Calculated properties

crystal & space group & case & method & remark & net spin magnetic moment per cell [μB] \\
\hline
Fe1 Nb2 Ta3 & Cmmm, No. 65 & neutral $\mathrm{Ta_{Nb}}$, supercell of 24 atoms & r²SCAN+rVV10 & doubtful & 2.269 \\